Simulation summary

r²SCAN run on Ba2LaO3, thin film exposing the (001) face, film thickness ~12 Å, plane indexed on the ordered lattice finished: work function φ = 2.67 eV
BEEF-vdW run on Y6BiSe5 (space group C2/m) (remark: doubtful: it includes the strain energy of another functional's geometry) finished: heat of formation = -1.57 eV per atom